Computed values

MPB, on r²SCAN+rVV10 with the gap of HSE06 predicts that TlLuS2 (space group R-3m) has a minimum waveguide pitch (two guides, λ = 1310 nm) of 1246 nm.